TiRhAs(101̄0) surface (space group P6̄2m), 22.3 Å thick layer | DFT (r2SCAN) | near-Fermi-level density of states (DOS, window half-width ≈ 0.2 eV) 0.617 states/eV per atom
rock-salt indium(III) arsenide(110) surface (space group Fm3̄m), 4.0 Å thick layer | vdW-DF-cx | near-Fermi-level density of states (DOS, window half-width ≈ 0.2 eV) 0.365 states/eV per atom
IrB (iridium monoboride) (space group Cmcm) | TASK | near-Fermi-level density of states (DOS, window half-width ≈ 0.2 eV) 0.103 states/eV per atom
InAl₃N₂As₂ (space group P3m1) | DFT (r2SCAN) | near-Fermi-level density of states (DOS, window half-width ≈ 0.2 eV) 0.065 states/eV per atom